DFT results

## CaBGeP, (100) film, about 8 Å thick (on the ordered crystal's own axes), with Pb for the outermost Ge
DFT-LDA results
remark: doubtful
density of states within about 0.2 eV of the Fermi energy: 0.507 states/eV per atom

## scandium, thin (111)-oriented layer, approximately 8 Å thick, with Ti on the outermost Sc sites
r²SCAN results
density of states within about 0.2 eV of the Fermi energy: 1.155 states/eV per atom
near-E_F spin polarization: -3.82 %
largest single-site spin moment (m_max): 1.355 μ_B

## Sn2S2SeTe [Cm], nanosheet, 1L nanosheet
DFT-LDA results
density of states within about 0.2 eV of the Fermi energy: 0.212 states/eV per atom

## (001) Co3Cu2 surface [C2/m], 7.9 Å thin film
GGA-PBE results
density of states within about 0.2 eV of the Fermi energy: 1.010 states/eV per atom
near-E_F spin polarization: -65.53 %
largest single-site spin moment (m_max): 1.708 μ_B